According to PBEsol, the band of the bend of NH bonded to C and Hf (mixed with the rock of CH3 bonded to N; the higher in wavenumber of 2 such; one mode per cell) at the reacting site after the step O-HfCl3* + MeNH2 → O-HfCl2(NHMe)* + HCl (earlier: HfCl4 binds at O-H and loses Cl as HCl) on α-cristobalite SiO2(101) with 4.9 single silanols per nm² (1.6 nm² cell) (remark: not checked against measurements; another conformer than in r2SCAN+rVV10; the product may have lower forms; rough, from few k-points) has a sum of the two in-plane components of the infrared intensity per cell of 34 km/mol.

According to rev-vdW-DF2, the band of the rock of GeH2 bonded to two Ge (mixed with the rock of GeH3 bonded to Ge; one mode per cell) at the reacting site after the step Ge2H6(g) → Ge2H5* + H* (at the two atoms of one dimer (bare Ge and bare Ge)) on Si(001)-(2×1):H surface (termination intact outside the sites involved) (2.4 nm² per periodic cell) (remark: not checked against measurements; the product may have lower forms) has a surface-normal component of the infrared intensity per cell of 1.0 km/mol.